DFT results

According to DFT-r2SCAN, the (010) YScIr surface (Pnma) (slab thickness = 12.7 Å) has a surface energy γ of 1.28 J/m².

At the DFT-PBEsol level, the (100) LaIr2GeSi surface (I4mm) (slab thickness = 16.5 Å) shows a surface energy γ of 1.79 J/m².

According to DFT-HSE06, the (010) GeSiC surface (Cm) (slab thickness = 9.9 Å) (remark: doubtful: it includes the strain energy of another functional's geometry) has a surface energy γ of 1.21 J/m².

According to HISS, the (100) SrIn5 surface (Cmmm) (slab thickness = 9.4 Å) (remark: doubtful: it includes the strain energy of another functional's geometry) has a surface energy γ of 0.53 J/m².

According to DFT-r2SCAN, the (100) surface of W2B3 (Imm2) (12.1 Å film) has a surface energy γ of 3.46 J/m².

According to DFT-PBEsol, the (11-20) Ti3Cu4Al2 surface (P-3m1) (slab thickness = 4.2 Å) has a surface energy γ of 1.91 J/m².

At the DFT (LDA) level, the (11-20) IrB3 surface (P6_3/mmc) (slab thickness = 7.3 Å) (remark: doubtful: it includes the strain energy of another functional's geometry) shows a surface energy γ of 2.36 J/m².

According to r2SCAN+SOC, the (100) Ta2InSe2S2 surface (Imm2) (slab thickness = 8.5 Å) (remark: doubtful: it includes the strain energy of another functional's geometry) has a surface energy γ of 0.94 J/m².

According to r2SCAN+SOC, the (10-10) surface of HfPtGe (P-62m) (17.4 Å film) (remark: doubtful: it includes the strain energy of another functional's geometry) has a surface energy γ of 2.20 J/m².

According to DFT-PBEsol, the (100) Mg2SnSiP4 surface (I-4) (slab thickness = 8.7 Å) has a surface energy γ of 0.98 J/m².

According to DFT-r2SCAN, the (110) Ta3Pt4 surface (I4/mmm) (slab thickness = 9.5 Å) has a surface energy γ of 2.01 J/m².

According to BEEF-vdW, the (10-10) PtNi3 surface (R-3m) (slab thickness = 4.5 Å) (remark: doubtful: it includes the strain energy of another functional's geometry) has a surface energy γ of 1.91 J/m².